{"compound": "Na3Cl2Br", "space_group": "P-6m2", "method": "MACE-MPA-0 (machine-learned potential)", "wavenumber of the lowest-lying optical phonon at the Brillouin zone centre (negative if imaginary) [cm^-1]": 49.26}
{"compound": "ZrMoN2", "space_group": "P-3m1, no. 164", "method": "PET-OMAD-S (machine-learned potential)", "wavenumber of the lowest-lying optical phonon at the Brillouin zone centre (negative if imaginary) [cm^-1]": 146.9}
{"compound": "SnPtS4", "system": "atomically thin sheet", "method": "PET-OMat-S (machine-learned potential)", "wavenumber of the lowest-lying optical phonon at the Brillouin zone centre (negative if imaginary) [cm^-1]": 101.8}
{"compound": "AlMoCo4", "space_group": "F-43m, no. 216", "method": "EAM (force field)", "wavenumber of the lowest-lying optical phonon at the Brillouin zone centre (negative if imaginary) [cm^-1]": 24.89}
{"compound": "RuNiCu", "space_group": "I4mm, no. 107", "method": "MACE-MPA-0 (machine-learned potential)", "wavenumber of the lowest-lying optical phonon at the Brillouin zone centre (negative if imaginary) [cm^-1]": 137.3}
{"compound": "cubic zirconia", "method": "DFT (LDA)", "wavenumber of the lowest-lying optical phonon at the Brillouin zone centre (negative if imaginary) [cm^-1]": 266.5, "average high-frequency dielectric constant": 5.816, "orientationally averaged refractive index in the long-wavelength limit": 2.412, "double refraction (n_e − n_o)": 0.000, "experiment": "electronic permittivity 4.8 (cubic), refractive index 2.18 (cubic, at 589 nm, cubic zirconia); ZrO2 (baddeleyite, P21/c): size of the birefringence 0.07 (greatest minus least index)"}
{"compound": "HfSnO4", "space_group": "Cmmm", "system": "+3% biaxial strain in the (001) plane, other dimensions held", "method": "DFT-PBE", "wavenumber of the lowest-lying optical phonon at the Brillouin zone centre (negative if imaginary) [cm^-1]": 114.3, "average high-frequency dielectric constant": 4.675}
{"compound": "HfZrO4", "space_group": "R-3m", "system": "at 1.5 GPa", "method": "MACE-MPA-0 (machine-learned potential)", "wavenumber of the lowest-lying optical phonon at the Brillouin zone centre (negative if imaginary) [cm^-1]": 93.82}